Simulation summary

With rev-vdW-DF2, we obtain for a two-dimensional crystal of FeCoPBr (No. 25) (1-layer-thick film) (remark: doubtful) an electron work function of 3.6 eV.
With LDA, we obtain for the (001) surface of MoNiB2 (Pnma) (13.4 Å film) an electron work function of 4.9 eV.